DFT results

compound, symmetry, functional, result
BaPdSe2O6, "C2/c, No. 15", r²SCAN, averaged Ba self-IFC 82 N/m; averaged Pd self-IFC 348 N/m; averaged Se self-IFC 524 N/m; averaged O self-IFC 227 N/m
Al3Y2Si2, "C2/m, No. 12", r²SCAN, averaged Y self-IFC 151 N/m; averaged Al self-IFC 87 N/m; averaged Si self-IFC 144 N/m
TiBaGe2O7, "C2, No. 5", r²SCAN, averaged Ba self-IFC 164 N/m; averaged Ti self-IFC 324 N/m; averaged Ge self-IFC 540 N/m; averaged O self-IFC 239 N/m
Ni3Mg2O8, "C2/m, No. 12", r2SCAN+U, averaged Mg self-IFC 141 N/m; averaged Ni self-IFC 607 N/m; averaged O self-IFC 261 N/m
RuSmAsO, "P4/nmm, No. 129", r²SCAN, averaged Sm self-IFC 177 N/m; averaged Ru self-IFC 236 N/m; averaged As self-IFC 207 N/m; averaged O self-IFC 162 N/m
Heusler PbPd2Y, "Fm-3m, No. 225", r²SCAN, averaged Y self-IFC 105 N/m; averaged Pd self-IFC 36 N/m; averaged Pb self-IFC 92 N/m
NiAs-type CrSe, -, r²SCAN, averaged Cr self-IFC 80 N/m; averaged Se self-IFC 87 N/m
Sc2CF2, "P-3m1, No. 164", r2SCAN+rVV10, averaged Sc self-IFC 211 N/m; averaged C self-IFC 218 N/m; averaged F self-IFC 103 N/m
ordered LiGa0.5Al0.5Se2, "I-4, No. 82", r²SCAN, averaged Li self-IFC 43 N/m; averaged Ga self-IFC 160 N/m; averaged Al self-IFC 176 N/m; averaged Se self-IFC 126 N/m
Sc4Ru7Ge6, Im-3m, r²SCAN, averaged Sc self-IFC 86 N/m; averaged Ru self-IFC 181 N/m; averaged Ge self-IFC 165 N/m
Cr3FeMn2O8, "R-3m, No. 166", r2SCAN+U, averaged Mn self-IFC 176 N/m; averaged Fe self-IFC 240 N/m; averaged Cr self-IFC 356 N/m; averaged O self-IFC 219 N/m
ScAgBaTe3, "Cmcm, No. 63", r2SCAN+rVV10, averaged Ag self-IFC 64 N/m; averaged Ba self-IFC 53 N/m; averaged Sc self-IFC 65 N/m; averaged Te self-IFC 85 N/m
VMgCaO4F, "C2/c, No. 15", r²SCAN, averaged Ca self-IFC 104 N/m; averaged Mg self-IFC 188 N/m; averaged V self-IFC 831 N/m; averaged O self-IFC 246 N/m; averaged F self-IFC 144 N/m
AgSrAs, "P6_3/mmc, No. 194", r²SCAN, averaged Sr self-IFC 59 N/m; averaged Ag self-IFC 70 N/m; averaged As self-IFC 96 N/m
ordered Hg0.25Cd0.75Te, "P-43m, No. 215", r2SCAN+rVV10, averaged Hg self-IFC 62 N/m; averaged Cd self-IFC 76 N/m; averaged Te self-IFC 105 N/m
CaBa2Te3, "P-3m1, No. 164", r2SCAN+rVV10, averaged Ba self-IFC 65 N/m; averaged Ca self-IFC 51 N/m; averaged Te self-IFC 60 N/m
half-Heusler PdScSb, "F-43m, No. 216", r²SCAN, averaged Sc self-IFC 117 N/m; averaged Pd self-IFC 122 N/m; averaged Sb self-IFC 147 N/m
AlMg2CuSe4, "I-42m, No. 121", r²SCAN, averaged Cu self-IFC 47 N/m; averaged Mg self-IFC 102 N/m; averaged Al self-IFC 168 N/m; averaged Se self-IFC 130 N/m
WCl4, "P-1, No. 2", r2SCAN+U+rVV10, averaged W self-IFC 293 N/m; averaged Cl self-IFC 107 N/m
BaCoS2O8, "P-1, No. 2", r2SCAN+U, averaged Ba self-IFC 87 N/m; averaged Co self-IFC 173 N/m; averaged S self-IFC 1234 N/m; averaged O self-IFC 362 N/m
TiScN2, "R-3m, No. 166", r²SCAN, averaged Sc self-IFC 251 N/m; averaged Ti self-IFC 205 N/m; averaged N self-IFC 221 N/m
ZnPr2BaS5, "I4/mcm, No. 140", r²SCAN, averaged Ba self-IFC 46 N/m; averaged Pr self-IFC 118 N/m; averaged Zn self-IFC 122 N/m; averaged S self-IFC 101 N/m
Pb3Th, "Pm-3m, No. 221", r²SCAN, averaged Th self-IFC 54 N/m; averaged Pb self-IFC 61 N/m
NbBO4, I41/amd, r²SCAN, averaged Nb self-IFC 527 N/m; averaged B self-IFC 436 N/m; averaged O self-IFC 335 N/m